DFT results

When Zn2SeTe (P-4m2, No. 115) is calculated with PET-MAD-S 1.6 (machine-learned potential), the volume is 26 Å³ per atom.
When Al2Ba (Fd-3m, No. 227) is calculated with DFT-PBEsol, the volume is 25 Å³ per atom.